At the r²SCAN level, intermetallic Sc$_{2}$Zn$_{3}$Al (P6$_{3}$/mmc) shows a volume of 16.8 Å³ per atom.